tetragonal InRhIrTi [I-4m2, no. 119] by DFT-PBEsol → D(E) averaged from about 0.4 eV below to about 0.4 eV above EF 0.348 states/eV per atom
GeScGaTe4 [I-4] by B3PW91 → average volume per atom 36.0 Å³ per atom
rhombohedral ZnGaInO4 [R3m, no. 160], Hf_Zn, sublattice concentration 1/4 by DFT-r2SCAN → substitutional energy -1.89 eV
triclinic Ge5Si5C2 [P1, no. 1], neutral V_C (next to 1 Ge and 3 Si), vs. pure elements, 24 atoms/cell by DFT-HSE06 (remark: doubtful: it includes the strain energy of another functional's geometry) → formation enthalpy -0.61 eV
tetragonal WAg2Se4 [I-42m, no. 121], two-dimensional (2D) nanosheet, 2-layer slab by r2SCAN+rVV10 → conduction-band effective mass 0.68 m0
tetragonal CuPr2BaO5 [P4/mbm, no. 127], F_O (4-fold site), sublattice concentration 1/20 by DFT-PBEsol → length of lattice vector a 6.600 angstrom, unit-cell parameter c 5.814 angstrom, mean distance between the dopant and its 4 nearest neighbours 2.536 angstrom, volumetric strain based on volume per atom 0.765 %
K3H2F [Immm], (100) surface, 5.8 Å film by DFT-HSE06 → geometric slab thickness excluding atomic radii 3.806 angstrom, shortest interatomic distance 2.574 angstrom
tetragonal MnSrSi [P4/nmm, no. 129], (100) surface plane, 3.9-Å-thick slab by DFT-PBEsol → surface energy γ 1.23 J m-2
Ni3In [P63/mmc], (0001) surface, 8.3 Å film by DFT-PBEsol → work function φ 4.83 eV
triclinic ZnHgCd3S5 [P1, no. 1], Cu_Cd (site 1 of 3), sublattice concentration 1/9 by DFT-HSE06 (remark: doubtful: it includes the strain energy of another functional's geometry) → substitutional energy 2.03 eV
tetragonal AlRu2Si [P4/mmm, no. 123] by DFT-PBEsol (remark: without LO-TO splitting) → highest optical phonon frequency at Γ 393 1/cm
monoclinic Ga4Se3S [Cm, no. 8] by PET-MAD-S 1.6+D3(BJ) (machine-learned potential) → average volume per atom 23.6 Å³ per atom
HgMgS2, film with its surfaces parallel to the (010) planes, about 9 Å thick, orientation given in the ordered crystal's axes, with lead in place of the outermost mercury by DFT-HSE06 → ionization energy 6.86 eV
orthorhombic Cu5Ag2Ni [Pmmm, no. 47], Zn_Cu (next to 2 Ag and 10 Cu), sublattice concentration 1/20 by r2SCAN+rVV10 → D(E) averaged from about 0.4 eV below to about 0.4 eV above EF 0.402 states/eV per atom
monoclinic Zn5MgSSe5 [Pm, no. 6], neutral V_Se (site 3 of 5), 24 atoms/cell by DFT-HSE06 → calculated largest energy gap near the Fermi level 1.814 eV, calculated energy gap between occupied and unoccupied states 1.814 eV
tetragonal Ga3NbTi4 [I4/mcm, no. 140], (101) surface plane, 4.5-Å-thick slab by PBEsol+DMFT → long-time d-shell moment in the paramagnet (maximum over sites) 0.347 Bohr magnetons, largest equal-time local magnetic moment of any d shell 1.772 Bohr magnetons, ratio of the quasiparticle effective mass to the band mass 1.234
monoclinic TeO2 [C2/c, no. 15], substitutional vanadium on the Te site, sublattice concentration 1/8 by DFT-PBEsol → net spin magnetic moment per cell 1 Bohr magnetons, largest atomic spin magnetic moment 1.038 Bohr magnetons
Sc2Cu2Zn3 [C2/m] by HSE12s → calculated energy band gap 0.00 eV
orthorhombic Mo4WNb [Cmm2, no. 35], (010) surface plane, 6.7-Å-thick slab by DFT-HSE06 (remark: doubtful: it includes the strain energy of another functional's geometry) → surface energy γ 3.33 J m-2
Ba3Mg2Al7 [C2/m] by AM05 → D(E) averaged from about 0.4 eV below to about 0.4 eV above EF 0.448 states/eV per atom
tetragonal Cu2Pt3Mo [P4/mmm, no. 123], (110) surface plane, 11.7-Å-thick slab by DFT-HSE06 → D(E) averaged from about 0.2 eV below to about 0.2 eV above EF 0.577 states/eV per atom
monoclinic IrTaSi [P21/m, no. 11], Bi_Si (next to 5 Ir and 4 Ta), sublattice concentration 1/12 by DFT-HSE06 (remark: doubtful: it includes the strain energy of another functional's geometry) → substitutional energy 4.71 eV
tetragonal Al4CuMo [I4/mmm, no. 139], Ge_Al, sublattice concentration 1/16 by DFT-PBEsol → substitutional energy 0.24 eV
cubic Co3V [Pm-3m, no. 221], Nb_Co, sublattice concentration 1/24 by N12 → substitutional energy 1.07 eV